First-principles data

compound, symmetry, system, functional, remark, result
NbSb2Si2Zr, P4mm, -, HSE, -, theoretical bandgap 0.0 eV
Pt2S4Se2Sn, P3m1, -1.5% uniaxial strain along [1-100], rVV10, without LO-TO splitting, highest optical phonon frequency at Γ 315 cm⁻¹